DFT results

| Compound | Symmetry | Case | Functional | Result |
|---|---|---|---|---|
| AlBAs2 | P-4m2, no. 115 | under uniaxial strain of +1.6% in the [001] direction | PBEsol | E_strain 2.172 meV/atom; uniaxial normal stress (compression negative) 2.468 GPa |
| Ga3P2As | P3m1, no. 156 | -2.25% biaxial (0001) strain at constant perpendicular cell length | MS2 | E_strain 15.48 meV/atom; mean in-plane normal stress in the tension-positive convention -5.321 GPa |